Calculated properties

r2SCAN+U gives monoclinic PbFe2(AsO4)2(OH)2 (space group C2/m) a largest atom-resolved magnetic moment of 3.99 Bohr magnetons, a magnetization of 0.00 T and an E(lowest non-FM order) − E(FM) of -30 meV per magnetic atom. r2SCAN+U predicts that rhombohedral CdFeO3 (space group R-3c) has a largest atom-resolved magnetic moment of 3.73 Bohr magnetons, a magnetization of 0.88 T and an abs((N_↑ − N_↓)/(N_↑ + N_↓)) at E_F of 100 %.